First-principles data

formula & space group & system & experimental value & theory & remark & EA [eV] \\
\hline
ZrO2 & C2/m & (010) surface, 11.8 Å film & ZrO2 (phase not stated): electron affinity 2.5 eV & vdW-DF3-opt1 & - & 2.90 \\
Ag$_{2}$SiTe$_{3}$ & Cc & (010) slab, 19.9 Å film & - & MS0 & - & 4.35 \\
AlCl3 & R-3 & sheet, 3 layers & - & rVV10 & - & 2.80 \\
Na2S3U & C2/m & (010) surface plane, thickness t = 11.9 Å & - & r²SCAN & - & 3.87 \\
SrSn2Te3 & Immm & (100) surface, 9.1 Å film & - & r2SCAN+SOC & - & 3.16 \\
HfTi$_{2}$GeO$_{8}$ & Immm & (010) slab, 9.7 Å film & - & LDA+U & - & 5.66 \\
cesium sodium fluoride CsNa$_{2}$F$_{3}$ & Immm & (010) slab, 9.1 Å film & - & r²SCAN & - & 0.55 \\
SrAgBi & P4/nmm & (001) surface, 22.5 Å film & - & TASK & - & 1.46 \\
strontium indium arsenide Sr$_{3}$In$_{2}$As$_{4}$ & C2/m & (110) slab, 12.1 Å film & - & HSE12s & - & 2.51 \\
ordered Zr$_{0.5}$Ti$_{0.5}$S$_{2}$ & P2/m & isolated sheet, 1 layer & - & BEEF-vdW & - & 5.95 \\
Mo3S2Se4 & - & sheet & - & PBEsol & doubtful & 3.66 \\
AsP$_{5}$ & - & isolated sheet & - & HSE06 & doubtful & 3.85 \\
TlSe-type KInS2 & I4/mcm & (100) surface, 15.4 Å film & - & LDA & - & 4.09 \\
Ga3TeSeS & - & sheet & - & MVS & doubtful & 3.48 \\
KNaCdSnS$_{4}$ & I$\bar{4}$ & (100) slab, 10.5 Å film & - & SCAN+rVV10 & - & 3.95 \\
Tl$_{2}$ZnSiTe$_{4}$ & I$\bar{4}$2m & (100) slab, 12.5 Å film & - & r²SCAN & - & 4.63 \\